| crystal | system | method | remark | result |
|---|---|---|---|---|
| amorphous mixed oxide of indium, gallium and zinc in the atomic proportions 1:2:1 | O atom (neighbours Ga at 1.81 Å (which has 4 O), In at 2.07 Å (4 O), In at 2.42 Å (6 O); 2.03 Å from the defect) at an O vacancy (charge +2; the missing O was bonded to 1 In and 2 Ga; nearest metals Ga at 2.0 Å, In at 2.4 Å, Ga at 3.0 Å, Ga at 3.1 Å and Ga at 3.2 Å) | DFT-r2SCAN | such values missed their lab check; a learned potential made the glass | C_Q(¹⁷O) 6.16 MHz; electric field gradient asymmetry parameter 0.38 |
| amorphous mixed oxide of indium, gallium and zinc in the atomic proportions 2:3:1 | O atom (bonded to 2 In, 1 Ga and 1 Zn; 3.59 Å from the defect) at an O vacancy (charge +2; the missing O was bonded to 1 In and 2 Ga; nearest metals In at 1.9 Å, Ga at 2.5 Å, Ga at 2.6 Å, Ga at 3.0 Å and Ga at 3.3 Å) | LAK on r2SCAN geometries | such values missed their lab check; a learned potential made the glass | C_Q(¹⁷O) 4.03 MHz |